Computed values

1. aqueous cleavage of the Ge-O bond of GeH(GeH3)2-OH (a cluster model of germanium) by OH⁻, 3 further explicit waters, etchant at 1 mol/L, associative path: ωB97M-V/SMD//B3LYP-D4 (remark: this method missed its lab check) electronic energy of the entrance-channel complex relative to the separated-reactant asymptote -49.9 kJ/mol, electronic energy of the first saddle point (Ge–O bond making with H transfer) relative to the separated-reactant asymptote -21.2 kJ/mol, ΔE_elec of the intermediate (adduct) vs. separated reactants -38.2 kJ/mol, electronic energy of the second transition state (Ge–O bond breaking with hydrogen transfer) with respect to the isolated reactants -20.1 kJ/mol, E_elec(PC) rel. to isolated reactants -49.7 kJ/mol
2. aqueous-phase silicon–nitrogen bond scission by H2F3⁻ in silicon oxynitride modeled as the Si(OSiH3)3-NHSiH3 cluster, 3 further explicit waters, etchant at 1 mol/L, associative path: ωB97M-V/SMD//B3LYP-D4 (remark: this method missed its lab check) electronic energy of the entrance-channel complex relative to the separated-reactant asymptote -42.1 kJ/mol, electronic energy of the first transition state (Si–F bond formation with 2 hydrogen transfers) with respect to the isolated reactants -27.7 kJ/mol, ΔE_elec of the first intermediate (adduct) vs. separated reactants -50.0 kJ/mol, electronic energy change from the isolated reactants to transition state 2 (hydrogen transfer) -34.7 kJ/mol, Eel(INT2, adduct) − Eel(separated reactants) -85.1 kJ/mol, ΔE(TS3, Si–N cleavage) relative to isolated reactants -57.2 kJ/mol
3. HF-mediated Si–N bond scission in the SiCN model cluster Si(OH)3-N(CH3)SiH3 in water, 3 further explicit waters, etchant at 1 mol/L, associative path: ωB97M-V/SMD//B3LYP-D4 (remark: this method missed its lab check) electronic energy of the entrance-channel complex relative to the separated-reactant asymptote -43.3 kJ/mol, electronic energy of the first transition state (Si-F bond formation) relative to the separated reactants -33.8 kJ/mol, ΔE_elec of the intermediate (adduct) vs. separated reactants -95.5 kJ/mol, ΔE(TS2, Si–N cleavage) relative to separated reactants -79.8 kJ/mol, E_elec(PC) rel. to isolated reactants -102.6 kJ/mol
4. cleavage of the Si–O bond by aqueous F⁻ in the SiF3-OSiH3 cluster model of SiO2, no further explicit waters, etchant at 1 mol/L, associative path: ωB97M-V/SMD//B3LYP-D4 (remark: this method missed its lab check; with so few waters the separated reactants lie too high, so the etchant seems too reactive) electronic energy of the entrance-channel complex relative to the separated-reactant asymptote -4.0 kJ/mol, ΔE_elec of the intermediate (adduct) vs. separated reactants -147.1 kJ/mol, E_elec(PC) rel. to isolated reactants 12.2 kJ/mol
5. attack of H3PO4(aq) that breaks the Si–N bond of SiF3-N(SiH3)2 (a cluster representing silicon nitride), 2 further explicit waters, etchant at 1 mol/L, associative path: ωB97M-V/SMD//B3LYP-D4 (remark: this method missed its lab check) electronic energy of the entrance-channel complex relative to the separated-reactant asymptote -29.6 kJ/mol, electronic energy of the first transition state (Si-O bond formation) relative to the separated reactants -17.9 kJ/mol, ΔE_elec of the first intermediate (adduct) vs. separated reactants -34.8 kJ/mol, electronic energy change from the isolated reactants to transition state 2 (hydrogen transfer) -32.9 kJ/mol, Eel(INT2, adduct) − Eel(separated reactants) -35.7 kJ/mol, E_rel of TS3 (2 H transfers, electronic energy, zero at isolated reactants) -21.7 kJ/mol
6. acid hydrolysis of the Si–N bond in the silicon nitride cluster model Si(NH2)2(OH)-NHSiH3 by H3O⁺ in aqueous solution, 6 further explicit waters, etchant at 1 mol/L, associative path: ωB97M-V/SMD//B3LYP-D4 (remark: this method missed its lab check) electronic energy of the entrance-channel complex relative to the separated-reactant asymptote -87.6 kJ/mol, electronic energy of the first transition state (Si-O bond formation) relative to the separated reactants -71.5 kJ/mol, ΔE_elec of the first intermediate (adduct) vs. separated reactants -106.9 kJ/mol, ΔE_elec of transition state TS2 (2-fold H transfer) vs. separated reactants -81.6 kJ/mol, Eel(INT2, adduct) − Eel(separated reactants) -96.7 kJ/mol, E_rel of TS3 (2 H transfers, electronic energy, zero at isolated reactants) -94.2 kJ/mol
7. hydrolysis of the Ge–O bond in the SiGe cluster model Ge(SiH3)3-OH by H2O in aqueous solution, 3 further explicit waters, in pure water, direct path with no adduct: ωB97M-V/SMD//B3LYP-D4 (remark: this method missed its lab check) electronic energy of the entrance-channel complex relative to the separated-reactant asymptote -33.1 kJ/mol, electronic energy of the transition state relative to the separated reactants (Ge-O forms, Ge-O breaks and 4 H transfers) 64.8 kJ/mol, E_elec(PC) rel. to isolated reactants -33.3 kJ/mol
8. hydrolysis of the Hf–O bond in the HfO2 cluster model Hf(OH)3-OHf(OH)3 by H2O in aqueous solution, no further explicit waters, etchant at 1 mol/L, hydrolysis: ωB97M-V/SMD//B3LYP-D4 (remark: this method missed its lab check; includes the metal's uptake of water; the metal may hold too few waters; forms with a further bridge, which can be much lower, were left out) electronic energy of the entrance-channel complex relative to the separated-reactant asymptote -56.5 kJ/mol, electronic barrier to Hf–O bond scission measured from the separated reactants 1.8 kJ/mol, E_elec(PC) rel. to isolated reactants -3.9 kJ/mol
9. attack of the HO2⁻ anion on the Si-N bond of the silicon nitride model cluster Si(NHSiH3)2(NH2)-NHSiH3 in aqueous solution, cleaving it with the O-O bond of the anion preserved, 3 further explicit waters, etchant at 1 mol/L, associative path: ωB97M-V/SMD//B3LYP-D4 (remark: this method missed its lab check) electronic energy of the entrance-channel complex relative to the separated-reactant asymptote -43.2 kJ/mol, electronic energy of the first transition state (Si-O bond formation) relative to the separated reactants -29.1 kJ/mol, ΔE_elec of the first intermediate (adduct) vs. separated reactants -50.1 kJ/mol, electronic energy change from the isolated reactants to transition state 2 (hydrogen transfer) -17.5 kJ/mol, Eel(INT2, adduct) − Eel(separated reactants) -30.1 kJ/mol, ΔE(TS3, Si–N cleavage) relative to isolated reactants -25.2 kJ/mol
10. the aqueous cleavage of the W-O bond of WO2(OH)-OWO2OH (a cluster model of WO3) by water, 1 further explicit water, in pure water, hydrolysis: ωB97M-V/SMD//B3LYP-D4 (remark: this method missed its lab check; includes the metal's uptake of water; the metal may hold too few waters; forms with a further bridge, which can be much lower, were left out) electronic energy of the entrance-channel complex relative to the separated-reactant asymptote -80.7 kJ/mol, electronic barrier to W–O bond scission measured from the separated reactants -46.9 kJ/mol, E_elec(PC) rel. to isolated reactants -38.2 kJ/mol
11. aqueous H2O2–HCl oxidation of the Ge–H bond of GeH2(GeH3)–H as a molecular model of germanium, 3 further explicit waters, etchant at 1 mol/L, its parts already together, one-step oxidation: ωB97M-V/SMD//B3LYP-D4 (remark: this method missed its lab check) electronic energy of the entrance-channel complex relative to the separated-reactant asymptote -21.4 kJ/mol, E_elec(PC) rel. to isolated reactants -409.5 kJ/mol
12. HF-mediated Si–N bond scission in the SiBN model cluster SiF3-NHBH2 in water, 3 further explicit waters, etchant at 1 mol/L, associative path: ωB97M-V/SMD//B3LYP-D4 (remark: this method missed its lab check) electronic energy of the entrance-channel complex relative to the separated-reactant asymptote -23.0 kJ/mol, electronic energy of the first transition state (Si–F bond formation with 2 hydrogen transfers) with respect to the isolated reactants -18.1 kJ/mol, ΔE_elec of the first intermediate (adduct) vs. separated reactants -58.8 kJ/mol, ΔE_elec of transition state TS2 (2-fold H transfer) vs. separated reactants -9.1 kJ/mol, Eel(INT2, adduct) − Eel(separated reactants) -37.8 kJ/mol, ΔE(TS3, Si–N cleavage) relative to isolated reactants -34.1 kJ/mol